First-principles data

hafnium dioxide (space group Pca2_1), Lu substitutional on Hf, spin-polarized, total moment 1 μB at charge state 0 and 0 μB at charge state -1 by DFT-r2SCAN (remark: the same atoms are lower as another defect) → mass-weighted atomic displacement between the relaxed 0 and -1 charge states 2.31 amu^½ Å, largest single-atom relaxation between charge states 0 and -1 0.11 Å